Computed values

| crystal | symmetry | system | method | RPBE energy relative to the mixture of competing phases [meV atom⁻¹] |
|---|---|---|---|---|
| Co3Si5P | P-3m1 | compare: mixture | RPBE against the same mixture relaxed again | 42 |
| V3CAs | Cmcm | compare: mixture | RPBE against the same mixture relaxed again | -19 |
| YCuO3 | Pbcm | compare: mixture | RPBE against the same mixture relaxed again | -12 |
| Hf₃SiC₂ | No. 194 | compare: mixture | RPBE against the same mixture relaxed again | 35 |